Simulation summary

[DFT-r2SCAN] SrPdAuGa₂ in Cmme, no. 67, point defect V_Pd (q = 0), simulation box of 30 atoms: mean outward relaxation of the nearest neighbours around the defect = -0.173 angstrom, maximum atomic displacement in the host lattice = 0.197 angstrom
[HSEsol] SnS₂, point defect O_S in a sheet, 1-in-24 replacement: calculated largest gap near EF = 2.337 eV, calculated HOMO-LUMO gap = 2.337 eV
[DFT-r2SCAN] ZrTi₃C₃N in R3m, no. 160: DOS near EF (about ±0.4 eV) = 0.188 states/eV per atom
[DFT-PBEsol] TiFe₂Al in P4/mmm, no. 123, point defect V_Ti (q = 0), simulation box of 32 atoms: DOS near EF (about ±0.4 eV) = 0.867 states/eV per atom, spin polarisation near the Fermi level = -44.38 %, total spin moment ms of the cell = 9.581 Bohr magnetons, largest local magnetic moment (spin contribution) = 1.294 Bohr magnetons
[DFT-PBEsol] YHSe₂, point defect V_Se (q = 0) (3-fold site) in a sheet, 32-atom supercell, referenced to the pure elements: defect formation enthalpy ΔHf = 1.3 eV
[WC] SrAgTaS₄ in P2₁/m, no. 11, (001) face, 7.7 Å slab: E_vac − E_VBM = 5.6 eV
[DD-r²SCANH] Zn₃S₂Se in I-4m2, no. 119, point defect S_Se (q = 0), simulation box of 30 atoms: calculated largest gap near EF = 3.396 eV, calculated HOMO-LUMO gap = 3.396 eV
[DFT-PBEsol] Hf8C4N in R-3m: DOS near EF (about ±0.4 eV) = 0.352 states/eV per atom
[DFT-r2SCAN] TiRhCuSn in F-43m, (110) surface, 4.4 Å film: vacuum work function = 4.4 eV
[DFT-r2SCAN] CaPt₂GaSn in P4/nmm, no. 129: formation energy = -0.8 eV per atom
[DFT-PBEsol] AmCl₃ in P6₃/m, no. 176, (0001) face, 8.2 Å slab: average nearest-neighbor distance ⟨dNN⟩ = 2.686 angstrom, vertical distance between the film's topmost and bottommost nuclei = 6.823 angstrom, shortest interatomic distance = 2.661 angstrom
[HISS] CsNiCl3-type RbCoCl₃, (11-20) face, 13.8 Å slab (remark: doubtful: this k-mesh is coarse for a metal): E_vac − E_VBM = 7.9 eV
[DFT-r2SCAN] TaSi₂ in P3₁12, no. 151, point defect Al_Ta, 1-in-9 replacement (remark: doubtful: the average over energy may be far from the value at the Fermi level itself, and can even change the other way): DOS near EF (about ±0.4 eV) = 0.266 states/eV per atom
[HSE06+BSE] Tl₂CdTiO₄ in I-4, no. 82: 50th-percentile optical transition energy = 5.394 eV
[DFT (LDA)] RhCo in P2/m, no. 10, (001) face, 12.6 Å slab: vacuum work function = 5.2 eV
[DFT-PBEsol] Ni₃AgSn₂Bi in Cm, no. 8, (010) face, 6.3 Å slab: E_surf = 1.0 J/m^2
[DFT-r2SCAN] CrIrCo2 in Cmcm, (001) surface, 6.0 Å film (remark: doubtful): DOS near EF (about ±0.2 eV) = 1.065 states/eV per atom, spin polarisation near the Fermi level = -11.16 %, largest local magnetic moment (spin contribution) = 2.479 Bohr magnetons
[DFT-r2SCAN] CsRbLi₂Se₂ in P4mm, no. 99, point defect V_Cs (q = 0), simulation box of 48 atoms: mean outward relaxation of the nearest neighbours around the defect = -0.084 angstrom, maximum atomic displacement in the host lattice = 0.195 angstrom
[DFT-r2SCAN] WAl₅ in P6₃22, no. 182, point defect Pt_Al (site 3 of 3), 1-in-30 replacement: a-axis lattice constant = 4.845 angstrom, lattice parameter c = 8.889 angstrom, mean distance between the dopant and its 12 nearest neighbours = 2.752 angstrom, change in average atomic volume = -0.171 %
[vdW-DF2] Sr₂ZrGeO₆ in Fm-3m, no. 225, point defect Sn_Ge, 1-in-4 replacement: substitution energy E_sub = 0.5 eV
[HISS] SrRh₂Sn₂ in I4/mmm, no. 139, (100) face, 4.4 Å slab: calculated energy gap = 0.0 eV
[DFT-HSE06] NiBiF5 in C2/c, Pb substituting for Bi, 1 in 4 (remark: not the ground state; doubtful: the cell isn't fully relaxed): calculated largest gap near EF = 3.490 eV, calculated HOMO-LUMO gap = 1.383 eV, total spin moment ms of the cell = 7 Bohr magnetons, largest local magnetic moment (spin contribution) = 1.789 Bohr magnetons
[DFT-r2SCAN] CdHgZn2Te4 in Cm, (010) surface, 4.4 Å film: calculated lowest direct band-gap energy E_dir = 2.565 eV
[DFT-HSE06] CoAl₂ in P4/mmm, no. 123, point defect V_Al (q = 0), Al-rich case, periodic cell with 24 atoms (remark: doubtful: it includes the strain energy of another functional's geometry): defect formation enthalpy ΔHf = 2.4 eV
[PBE0-1/3] Zn₃S₂Te in R3m, no. 160, point defect Mg_Zn (next to 3 S and 1 Te), 1-in-12 replacement: calculated largest gap near EF = 2.658 eV, calculated HOMO-LUMO gap = 2.658 eV
[DFT-HSE06] In₆P₅As in Pmm2, no. 25, point defect Zn_In (site 4 of 4), 1-in-12 replacement: calculated largest gap near EF = 1.087 eV, calculated HOMO-LUMO gap = 0.000 eV
[DFT-HSE06] GaAl₅As₂Sb₄ in P3m1, no. 156: calculated largest gap near EF = 0.837 eV, calculated HOMO-LUMO gap = 0.837 eV
[MACE-MPA-0 (machine-learned potential)] HgZnSeTe in P-4m2, In substituting for Zn (next to 4 Te), 1 in 8: substitution energy E_sub = 0.6 eV
[DFT (LDA)] Nb₂CN in Cmc2₁, no. 36, point defect V_N (q = 0), 32-atom supercell, referenced to the pure elements (remark: doubtful: it includes the strain energy of another functional's geometry): defect formation enthalpy ΔHf = 4.7 eV
[OFR2] Ca2ZnSi2O7 in P-421m, Bi substituting for Zn, 1 in 4: total spin moment ms of the cell = 1 Bohr magnetons, largest local magnetic moment (spin contribution) = 0.341 Bohr magnetons
[MACE-MPA-0 (machine-learned potential)] Ca₂RhAgN in P4/mmm, no. 123: G_VRH = 33.72 GPa, E_Hill = 87.10 GPa, elastic stiffness constant C11 = 105.2 GPa, elastic stiffness constant C12 = 22.58 GPa, elastic stiffness constant C13 = 51.20 GPa, elastic stiffness constant C33 = 227.1 GPa
[DFT-PBEsol] CaPt₅Sb in P-1, no. 2: DOS near EF (about ±0.4 eV) = 0.626 states/eV per atom